Calculated properties

Compound; Symmetry; System; Functional; Result
tetragonal KrH2; P42/mnm; -; rVV10; lowest optical phonon frequency at Γ (imaginary shown as negative) -27.23 cm⁻¹
LiAgTa2S6; R3; -; GGA-PBEsol; lowest optical phonon frequency at Γ (imaginary shown as negative) 37.61 cm⁻¹
rhombohedral MgHg6Te7; R3m; +0.8% uniaxial deformation along [0001]; PET-MAD-S 1.6+D3(BJ) (machine-learned potential); lowest optical phonon frequency at Γ (imaginary shown as negative) 12.12 cm⁻¹
rhombohedral ZrInSeS; R3m; -; GGA-PBEsol; lowest optical phonon frequency at Γ (imaginary shown as negative) 22.93 cm⁻¹
TiAl3-type VPd3; -; -; HSE; lowest optical phonon frequency at Γ (imaginary shown as negative) 141.4 cm⁻¹
trigonal BaLa2O3; P-3m1; -; GGA-PBEsol; lowest optical phonon frequency at Γ (imaginary shown as negative) 82.27 cm⁻¹
trigonal NaSrLaBr6; P3; -; r²SCAN; "lowest optical phonon frequency at Γ (imaginary shown as negative) 52.82 cm⁻¹; mean electronic dielectric constant ε∞ 3.692; long-wavelength refractive index n∞ averaged over polarisation directions 1.921; signed birefringence (nε − nω) 0.043"
full-Heusler FeCo2Ga; -; biaxially strained by +1.6% in the (001) plane; r²SCAN; lowest optical phonon frequency at Γ (imaginary shown as negative) 213.9 cm⁻¹
cubic sodium hexafluorotantalate (NaTaF6); Fm-3m; -; GGA-PBEsol; "lowest optical phonon frequency at Γ (imaginary shown as negative) 21.51 cm⁻¹; mean electronic dielectric constant ε∞ 1.850; long-wavelength refractive index n∞ averaged over polarisation directions 1.360; signed birefringence (nε − nω) 0.000"
Co2N; Pnnm; +1.8% shear strain between [001] and [100]; GGA-PBEsol; lowest optical phonon frequency at Γ (imaginary shown as negative) 110.4 cm⁻¹
rhombohedral ordered In0.8Ga0.2P0.4Sb0.6; R3m; -; BEEF-vdW; lowest optical phonon frequency at Γ (imaginary shown as negative) 24.40 cm⁻¹
Ni2CuIn; P4/mmm; -; HSE; lowest optical phonon frequency at Γ (imaginary shown as negative) 121.2 cm⁻¹
Au3PS4; P-43m; -; HSE; lowest optical phonon frequency at Γ (imaginary shown as negative) -32.72 cm⁻¹
orthorhombic InSbS3; Cmc21; uniaxial strain ∥ [010]: +2.4%, transverse dimensions constant; HSE06+D3(BJ); lowest optical phonon frequency at Γ (imaginary shown as negative) 33.63 cm⁻¹
tetragonal rubidium tellurate (Rb2TeO4); I4/mmm; -; MACE-MPA-0 (machine-learned potential); lowest optical phonon frequency at Γ (imaginary shown as negative) 86.54 cm⁻¹
cubic ordered Ba0.5Sr0.25Ca0.25; F-43m; -; HSE; lowest optical phonon frequency at Γ (imaginary shown as negative) 67.45 cm⁻¹